Calculated properties

Q: What does DFT (r2SCAN) give for Pd2OF2 (space group I41/amd)?
A: The energy above hull is 109 meV/atom, the cohesive energy is 3.53 eV/atom and the density is 4.72 g/cm³.

Task: estimate the DFT (r2SCAN) result for RhBa5 (space group Pmma).
Answer: net magnetic moment 0.02 μB per atom

Q: What does r2SCAN+rVV10 give for LiAuCl4 (lithium tetrachloroaurate) (space group C2/c)?
A: The electron mass within layers is 1.3 m_e, the electron density of states mass is 1.3 m_e, the effective density of conduction states at 300 K is 3.8e+19 per cm³, the distance to the next conduction band is 0.42 eV, the hole mass is 2.0 m_e and the hole mass within layers is 1.5 m_e.

Q: What does r2SCAN+rVV10 give for BaTlRb2Br5 (space group Cmc21)?
A: The energy above hull is 87 meV/atom, the cohesive energy is 3.38 eV/atom, the density is 4.20 g/cm³ and the formation energy with spin-orbit coupling is -1.842 eV/atom.

Task: estimate the DFT (r2SCAN) result for TiV6Mo5 (space group Cmmm).
Answer: plasma frequency 5.48 eV, rms Fermi velocity 4.38 ×10⁵ m/s, resistivity times mean free path 8.00 ×10⁻¹⁶ Ω m², lowest plasma frequency 4.81 eV, highest plasma frequency 6.25 eV and resistivity times mean free path along best axis 6.23 ×10⁻¹⁶ Ω m²

Q: What does DFT (r2SCAN) give for LiHP2O6 (space group C2/c)?
A: The mean Bader charge (Li) is 0.92 e, the mean Bader charge (H) is 0.69 e, the mean Bader charge (P) is 3.88 e and the mean Bader charge (O) is -1.56 e.

Task: estimate the r2SCAN+rVV10 result for InSe2 (space group C2/m).
Answer: electrons per atom (filled shells, In 5s) 1.0, band centre from the valence band top (filled shells, In 5s) -6.04 eV, electrons per atom (filled shells, In 5p) 1.6, electrons per atom (filled shells, Se 4p) 4.4 and band centre from the valence band top (filled shells, Se 4p) -2.79 eV

Q: What does r2SCAN+U give for MnNpO6H2 (space group P-1)?
A: The sizes of spin moments (with spin-orbit coupling, Mn) is 3.28 μB, the sizes of spin moments (with spin-orbit coupling, Np) is 0.24 μB and the net spin moment (with spin-orbit coupling) is 3.99 μB per formula unit.

Task: estimate the DFT (r2SCAN) result for Al4Cu2Ti3 (space group C2/m).
Answer: elastic constant (C11) 253 GPa, elastic constant (C12) 72.6 GPa, elastic constant (C13) 58.3 GPa, elastic constant (C22) 260 GPa, elastic constant (C23) 73.9 GPa and elastic constant (C33) 245 GPa

Q: What does r2SCAN+rVV10 give for C14H12N2O4Pb (space group P-1)?
A: The volume is 9.8 Å³ per atom.

Q: What does r2SCAN+rVV10 give for Cu2MoO7Se (space group P21/c)?
A: The electron mass within layers is 7.1 m_e, the electron density of states mass is 11 m_e, the effective density of conduction states at 300 K is 9.8e+20 per cm³, the distance to the next conduction band of its spin is 0.02 eV, the hole mass is 9.2 m_e and the hole mass within layers is 10 m_e.

Task: estimate the DFT (r2SCAN) result for SnPd2SrSb (space group P4/nmm).
Answer: interband ε2 (3 eV) 4.5 and interband ε2 (5 eV) 6.5

Task: estimate the r2SCAN+rVV10 result for PuTl3Sb2Te6 (space group C2/m).
Answer: volume 34.2 Å³ per atom

Q: What does DFT (r2SCAN) give for Hf4Zn3Ga (space group Pmmm)?
A: The absorption of a small sphere in water (400 to 700 nm) is 15 μm²/μm³ and the absorption of a small sphere in water (700 to 1350 nm) is 4.9 μm²/μm³.

Task: estimate the r2SCAN+rVV10 result for LaTlSiSe4 (space group P21).
Answer: formation energy -1.23 eV per atom

Q: What does DFT (r2SCAN) give for AlCo3Zr2 (space group P63/mmc)?
A: The permittivity at 633 nm (ε1) is -2.3 and the permittivity at 633 nm (ε2) is 28.